First-principles data

Calculations on interstitial B at the coincidence interface of tetragonal MoSi2(110) with TiN(001) (one solute atom per 1.06 nm², matched at 6:12 surface cells, rotated by 1.7°, TiN strained by 2.7% and -3.8%) with r2SCAN (remark: not checked against measurements; an idealized interface, with no sites tried inside the TiN) yield a segregation energy from an interstitial site in bulk MoSi2 (negative if bound) (most stable site) of -2.63 eV.